Calculated properties

gas-phase ion-pair formation e⁻ + Mo(NMe2)3 → Mo(NMe2)2⁺ + NMe2⁻ + e⁻; B2GP-PLYP-D3(BJ)//ωB97X-D3(BJ) (remark: not checked against measurements); 0 K thermochemical threshold energy 8.47 eV
reaction IrH(PF3)4(g) + e⁻ → Ir(PF3)4⁺(g) + H(g) + 2e⁻; ωB97M-V//ωB97X-D3(BJ) (remark: not checked against measurements); 0 K thermochemical threshold energy 10.61 eV